Computed values

| crystal | method | relative energy E_rel (reference: C2221 structure) [meV atom⁻¹] |
|---|---|---|
| alpha-quartz O2Si | BKS (force field) | -67.91 |